Simulation summary

At the GGA-PBEsol level, LaBiO<sub>4</sub> (space group No. 15) shows a mean electron mass of 0.37 m_e.